First-principles data

4H-SiC in P63mc, B on Si's site next to Cl on C's site, 4H polytype, charge -1, spin 1/2, on the hexagonal site of C and the quasi-cubic site of Si, about C1 symmetry | HSE06 | total spin-up minus spin-down population of the B atoms 0.00 electrons | total spin-up minus spin-down population of the C atoms 0.30 electrons | total spin-up minus spin-down population of the Cl atoms 0.02 electrons | total spin-up minus spin-down population of the Si atoms 0.68 electrons